Computed values

DFT-PBEsol predicts that anatase TiO2 with 2 Sc for Ti and 2 Sb for Ti in 8 formula units (lowest arrangement found, stress-free, space group P2221) (remark: not checked against measurements) has a lowest optical phonon frequency ω(Γ) for the 24-atom cell with no LO-TO correction of 60 1/cm and a maximum optical phonon frequency at Γ (24-atom cell, LO–TO splitting neglected) of 799 1/cm.
rev-vdW-DF2 predicts that SiHCH₂CHCH₂(ads) → CH₂CHCH₂(ads) + SiH(ads) on mixed-terminated (Co/Si) CoSi(100) (remark: not checked against measurements) has a reaction energy with each species adsorbed separately of 0.33 eV.
ωB97M-V//r2SCAN+rVV10 gives the etch step *Ga + *AsH2 + HCl(g) → *Ga-Cl + AsH3(g) (HCl turning AsH2 into AsH3; once the site has reacted with 1 HCl) on GaAs(110), with one OH on each top Ga and one H on each top As (in-plane supercell area: 1.35 nm2) (remark: not checked against measurements; other bonds change too; the surface is metastable, as it has a lower form) an energy of adsorption before the reaction step (negative if bound) of -0.44 eV and a reaction energy from the separated reactants to the separated products, at the best site found of -0.40 eV.
HSE06 on r2SCAN geometries gives a Zn atom (bonded to 5 O; 2.87 Å from the defect) at interstitial H (charge +1; as a hydroxyl; nearest metals Zn at 2.3 Å, Ga at 2.4 Å, Ga at 2.7 Å, Zn at 2.9 Å and Zn at 3.1 Å) in amorphous In-Ga-Zn-O (In:Ga:Zn = 1:1:2) (remark: such values missed their lab check; a learned potential made the glass; includes a lasting rearrangement of the glass) a nuclear quadrupole coupling constant C_Q of ⁶⁷Zn of 32.8 MHz.
rev-vdW-DF2//r2SCAN+rVV10 gives the etch step (*O)2(*SiF)SiF + F(g) → (*O)(*SiF)SiF2 + *O• (F• breaking the Si-O back bond, from the Si side; O inserted in two of its back bonds) on (2×1) Si(100) with F on every dimer atom, one each (in-plane supercell area: 1.18 nm2) (remark: not checked against measurements; other bonds change too) an E(product) − E(separated reactants) of -4.61 eV.
transition-state theory on r2SCAN+rVV10 predicts that the reaction AlMe3 → AlMe2* + Me* (AlMe3 = trimethylaluminium) on amorphous HfO₂ with 6.7 OH per 100 Å² of surface (1.19 nm² surface unit cell, gas-phase pressure of 10 Pa) (remark: this method missed its lab check on sticking probabilities; one patch of a glass that a learned potential made; with estimated vibrations) has a log₁₀ of the Arrhenius prefactor for the surface reaction starting from the adsorbed state, in s⁻¹, at 250 °C of 12.7 and a log10 of the rate constant from the adsorbed state in s⁻¹ at 250 °C of 6.8.
optB88-vdW//rev-vdW-DF2 gives the reaction Mo(EtCp)* → Mo* + (EtCp)* on Mo(110) (remark: the same calculation in rev-vdW-DF2 missed its lab check) an intrinsic activation energy of the surface step, from the adsorbed reactant of 0.18 eV.
PBEsol (partly with r2SCAN force constants) + T-matrix and Boltzmann transport predicts that F_P in zinc-blende aluminium phosphide in F-43m (1×10²⁰ cm⁻³ defects in the +2 charge state, F displaced from the lattice site on relaxation, without phonon–carrier scattering) (remark: the same calculation in r2SCAN missed its lab check on dopants that give free carriers; the defect's scattering is probably a little low) has a lattice thermal conductivity (T = 300 K, boundary mean free path Λb = 20 nm) of 8.18 W/mK, a lattice thermal conductivity (T = 300 K, boundary mean free path Λb = 100 nm) of 14.2 W/mK and a lattice thermal conductivity (T = 300 K, boundary mean free path Λb = 1000 nm) of 22.4 W/mK.
DFT (LDA) predicts that ZrO₂ in the polar orthorhombic Pca2_1 structure with Y replacing 6.25% and Gd replacing 6.25% of the cations, charge-balanced by vacancies on 3.12% of the O sites (zero stress, single Zr₂₈Y₂Gd₂O₆₂ SQS, single domain, axis 1 ∥ long axis, axis 3 ∥ P (fluorite reference)) (remark: not checked against measurements; a more distorted form of the stress-free polar phase is lower) has a stiffness matrix element C11 of 309 GPa, a stiffness matrix element C22 of 376 GPa, a stiffness matrix element C33 of 388 GPa, a stiffness matrix element C23 of 144 GPa, a stiffness matrix element C13 of 130 GPa and a stiffness matrix element C12 of 154 GPa.
ωB97X-D3(BJ) gives gaseous BeI2⁺ (doublet, cation of: beryllium diiodide) a charge on the Be atom from Hirshfeld population analysis (HPA) of 0.34 e, a lowest net atomic charge on I from Hirshfeld population analysis of 0.11 e, a highest Hirshfeld charge on any I atom of 0.55 e, a net Hirshfeld spin population at the Be site of 0.00, a minimum Hirshfeld atomic spin population ρs(I) of 0.11 and a maximum Hirshfeld spin population on a single I atom of 0.89.
rev-vdW-DF2 predicts that Br in place of one Pd atom 2.3 Å below the Pd(111) surface (remark: this method missed its lab check on pure metals) has a substitution energy ΔE_sub (Br source: HBr gas minus 0.5 H₂, Pd sink: solid Pd) of 1.38 eV and a segregation energy relative to the equivalent site 4.5 Å below the surface (negative if this site is favored) of -0.02 eV.
transition-state theory on ωB97M-V//r2SCAN+rVV10 predicts that the reaction O-SiMe2(NMe2)* + H2O → O-SiMe(NMe2)(OH)* + CH4 (co-reactant's ligand exchange; following O-H* + SiMe2(NMe2)2 → O-SiMe2(NMe2)* + HNMe2; the grafted Si is bonded to one O of the surface) on hydroxylated α-cristobalite SiO₂(101) with 4.9 single silanols per nm² (1.63 nm² simulation cell) (remark: r2SCAN+rVV10 missed its lab check on barriers; a higher saddle may lie on the way) has a log10 of the gas-surface reaction rate in s⁻¹ per free site at a reactant gas pressure of 1 Torr and 100 °C of -21.7, a log10 of the gas-surface reaction rate in s⁻¹ per free site at a reactant gas pressure of 1 Torr and 200 °C of -16.7, a log10 of the gas-surface reaction rate in s⁻¹ per free site at a reactant gas pressure of 1 Torr and 300 °C of -13.5, a log10 of the gas-surface reaction rate in s⁻¹ per free site at a reactant gas pressure of 1 Torr and 400 °C of -11.2, a log10 of the rate coefficient in s⁻¹ for crossing the barrier out of the adsorbed state at 100 °C of -19.2 and a log10 of the rate coefficient in s⁻¹ for crossing the barrier out of the adsorbed state at 200 °C of -12.5.